DFT results

tetragonal KNaMg<sub>2</sub>As<sub>2</sub> (P4mm, no. 99)
functional: GGA-PBE
remark: doubtful: it includes the strain energy of another functional's geometry
ΔE<sub>f</sub>: -0.62 eV per atom

orthorhombic Fe<sub>6</sub>CoPd (Amm2, no. 38)
functional: EAM (force field)
average volume per atom: 11.9 Å³ per atom